DFT results

| Compound | System | Theory | Remark | Lowest helium-ion bombardment energy capable of producing the threshold recoil [eV] | Lowest neon-ion bombardment energy capable of producing the threshold recoil [eV] | Lowest argon-ion bombardment energy capable of producing the threshold recoil [eV] | Lowest krypton-ion bombardment energy capable of producing the threshold recoil [eV] | Lowest xenon-ion bombardment energy capable of producing the threshold recoil [eV] | Threshold incident electron energy Eth for knock-on ejection [keV] |
|---|---|---|---|---|---|---|---|---|---|
| bare β-Si3N4(10-10) after 2 N → 3 O substitution at 6.0 nm⁻² | recoil ejection of Si from the surface, PKA: Si with 4 Si–O bonds to the surface, depth from topmost atom: 2.42 Å, direction: outward normal, cell: 1.32 nm², temperature: 0 K | r2SCAN molecular dynamics | not checked against measurements; it probably has to squeeze past another atom; from the kinematics of one elastic head-on hit from behind, so not a sputtering threshold | 58.4 | 26.2 | 26.3 | 33.9 | 43.9 | 260 |